Computed values

formula, symmetry, system, method, E_strained − E_unstrained [meV per atom], mean in-plane normal stress in the tension-positive convention [GPa]
Mg3BN3, P4/mmm, -1.5% biaxial strain in the (001) plane, DFT (LDA), 4.319, -4.605